Simulation summary

According to a mean-field microkinetic model on optB88-vdW//rev-vdW-DF2 (worse than guessing on published processes), thermal ALD of Ir on Ir(100) from IrCp(CO)2, then O3, then H2 (doses: 10 Pa for 2 s then 100 Pa for 10 s then 100 Pa for 10 s, with 5 s purges) (remark: this model missed its lab check; the precursor already loosens a ligand as it lands; the model has no sink for the precursor's carbon, so any that stays limits growth; self-limited growth; the outcome rests on a by-product's vapour pressure, which is very unsure) has a net number of Ir atoms deposited per unit area per cycle at 400 °C of 2.2 atoms/nm².